r²SCAN predicts that the (01-12) surface of Y2Rh3Ge (R-3m) has a WF of 3.66 eV. r2SCAN+U predicts that La4NiO8 (Cmmm) has an E_f of -3.07 eV per atom. r²SCAN gives NaPt3Si2 (Imm2) an E_f of -0.73 eV per atom. r²SCAN gives Hf2In4Ga (P4/mbm) a density of 9.46 g/cm^3, an energy above the convex hull of competing phases of 13 meV atom⁻¹, an energy of cohesion of 3.88 eV per atom and a DOS(E_F) of 0.39 per eV per atom.